Computed values

gold silver indium antimonide Au5Ag2In6Sb2 [P1, no. 1], neutral V_{Sb} (10-fold site), 30-atom cell, from the pure elements by DFT-HSE06 (remark: doubtful: it includes the strain energy of another functional's geometry) -> formation energy 0.87 eV
Ga6NP3As2 [Pm, no. 6], neutral P_{As} (site 2 of 2), 24-atom cell, from the pure elements by PBEsol+D3(BJ) (remark: doubtful: it includes the strain energy of another functional's geometry) -> formation energy -0.22 eV
Ta2Mo2S7Te [P3m1, no. 156], neutral V_{Mo} (site 2 of 2), 36-atom cell, from the pure elements by SG4 (remark: doubtful: it includes the strain energy of another functional's geometry) -> formation energy 6.41 eV
Sn2Ge3SeTe4 [Cm, no. 8], neutral V_{Ge} (site 3 of 3), 30-atom cell, from the pure elements by DFT (LDA) -> formation energy 0.37 eV
LuNbN2 [P63/mmc], neutral Lu vacancy, 32-atom cell, from the pure elements by mBEEF -> formation energy 4.24 eV
LaTeO4F [C2/m, no. 12], neutral V_{Te}, 28-atom cell, from the pure elements by AM05 (remark: doubtful: it includes the strain energy of another functional's geometry) -> formation energy 5.15 eV
calcium gallium nitride Ca3GaN [Pm-3m, no. 221], neutral V_{Ga}, 35-atom cell, from the pure elements by PET-MAD-S 1.6 (machine-learned potential) -> formation energy 0.48 eV
BaSeS [Cmcm], neutral Se vacancy, 30-atom cell, from the pure elements by r2SCAN+D4 (remark: doubtful: it includes the strain energy of another functional's geometry) -> formation energy 0.33 eV
Cd7Se5Te2 [I-4m2], neutral Se vacancy (site 3 of 3), 28-atom cell, from the pure elements by vdW-DF-cx (remark: doubtful: it includes the strain energy of another functional's geometry) -> formation energy 2.64 eV
calcium ruthenium platinum silicide Ca2RuPt3Si4 [P-4m2, no. 115], neutral Ru_{Pt} (5-fold site), 30-atom cell, from the pure elements by PET-OMAD-S (machine-learned potential) -> formation energy 1.07 eV
Ba3CaMg intermetallic [Cmcm, no. 63], neutral Ca_{Ba} (4-fold site), 30-atom cell, from the pure elements by DFT-HSE06 (remark: doubtful: it includes the strain energy of another functional's geometry) -> formation energy 0.04 eV
Y3Ir7Ni2 intermetallic [C2/m, no. 12], neutral V_{Y} (20-fold site), 36-atom cell, from the pure elements by PET-OMat-S (machine-learned potential) -> formation energy 5.06 eV
manganese iron gallium carbide Mn2FeGaC [P4/mmm, no. 123], neutral Fe_{Ga}, 30-atom cell, from the pure elements by DFT-r2SCAN -> formation energy 0.73 eV
Au5Cu4Al intermetallic [P4/mmm, no. 123], neutral V_{Cu} (next to 8 Au and 6 Cu), 40-atom cell, from the pure elements by DFT-PBEsol -> formation energy 0.67 eV
strontium scandium titanium oxide Sr3ScTi2O9 [P-3m1, no. 164], neutral V_{Sr} (site 1 of 2), 30-atom cell, from the pure elements by DFT-r2SCAN -> formation energy 10.07 eV
In3Al5P6Sb2 [Cm, no. 8], neutral Sb_{In} (site 3 of 3), 48-atom cell, from the pure elements by DFT-PBEsol (remark: doubtful: it relaxed to a cell whose proportions differ from the given one's by over 8%) -> formation energy 2.02 eV